Computed values

Calculations on Ca3SeTe2 (space group P-3m1) with LDA yield an elastic constant C13 of 32.05 GPa, an elastic constant C33 of 80.57 GPa, an elastic constant C44 of 39.90 GPa, a Poisson's ratio (Hill average) of 0.229, a longitudinal speed of sound in a polycrystal of 4.513 km/s and a transverse speed of sound in a polycrystal of 2.675 km/s.

With r2SCAN, we obtain for HfLaPO6 (space group P312) an elastic constant C13 of 100.2 GPa, an elastic constant C33 of 201.5 GPa, an elastic constant C44 of 60.16 GPa, a Poisson's ratio (Hill average) of 0.324, a longitudinal speed of sound in a polycrystal of 6.253 km/s and a transverse speed of sound in a polycrystal of 3.189 km/s.

With PBEsol, we obtain for UAgP2 (space group I4/mmm) an elastic constant C13 of 86.59 GPa, an elastic constant C33 of 138.0 GPa, an elastic constant C44 of 55.92 GPa, a largest spin moment on one atom of 1.293 μB, a Poisson's ratio (Hill average) of 0.287 and a longitudinal speed of sound in a polycrystal of 4.453 km/s.

With r2SCAN, we obtain for Ga4Mn2Sc (space group I4/mmm) an elastic constant C13 of 20.93 GPa, an elastic constant C33 of 143.4 GPa, an elastic constant C44 of 40.76 GPa, a largest spin moment on one atom of 3.343 μB, a Poisson's ratio (Hill average) of 0.199 and a longitudinal speed of sound in a polycrystal of 4.748 km/s.

Calculations on Ni5Au (space group P4/mmm) with PBEsol yield an elastic constant C13 of 185.3 GPa, an elastic constant C33 of 243.8 GPa, an elastic constant C44 of 114.7 GPa, a largest spin moment on one atom of 0.657 μB, a Poisson's ratio (Hill average) of 0.335 and a longitudinal speed of sound in a polycrystal of 5.217 km/s.

Calculations on Co6MoNb (space group P4/mmm) with r2SCAN yield an elastic constant C13 of 189.8 GPa, an elastic constant C33 of 297.4 GPa, an elastic constant C44 of 148.3 GPa, a largest spin moment on one atom of 1.636 μB, a Poisson's ratio (Hill average) of 0.304 and a longitudinal speed of sound in a polycrystal of 6.069 km/s.

Calculations on NbS2H (space group R3m) with LDA yield an elastic constant C13 of 12.62 GPa, an elastic constant C33 of 51.18 GPa, an elastic constant C44 of 19.42 GPa and a Poisson's ratio (Hill average) of 0.224.

Calculations on AuCu2Li (space group I-4m2) with PBEsol yield an elastic constant C13 of 98.67 GPa, an elastic constant C33 of 144.4 GPa, an elastic constant C44 of 61.62 GPa, a Poisson's ratio (Hill average) of 0.335, a longitudinal speed of sound in a polycrystal of 4.080 km/s and a transverse speed of sound in a polycrystal of 2.033 km/s.

Calculations on CuMn4C2As (space group P-6m2) with PBEsol yield an elastic constant C13 of 143.8 GPa, an elastic constant C33 of 274.6 GPa, an elastic constant C44 of 84.30 GPa, a largest spin moment on one atom of 2.049 μB, a Poisson's ratio (Hill average) of 0.306 and a longitudinal speed of sound in a polycrystal of 6.268 km/s.

With rVV10, we obtain for VHfSe3Te (space group P3m1) (on the lattice of HfTaSe3Te) an elastic constant C13 of 8.82 GPa, an elastic constant C33 of 32.31 GPa, an elastic constant C44 of 8.84 GPa, a largest spin moment on one atom of 1.288 μB and a Poisson's ratio (Hill average) of 0.266.

With r2SCAN+D3(BJ), we obtain for CdTe (space group R-3m) an elastic constant C13 of 9.97 GPa, an elastic constant C33 of 25.28 GPa, an elastic constant C44 of 9.05 GPa and a Poisson's ratio (Hill average) of 0.276. In the lab, CdTe (zincblende, F-43m) shows a Poisson's ratio of 0.41.

Calculations on Zr2HfS2Se4 (space group P3m1) with r2SCAN+D3(BJ) yield an elastic constant C13 of 8.73 GPa, an elastic constant C33 of 38.10 GPa, an elastic constant C44 of 10.72 GPa and a Poisson's ratio (Hill average) of 0.219.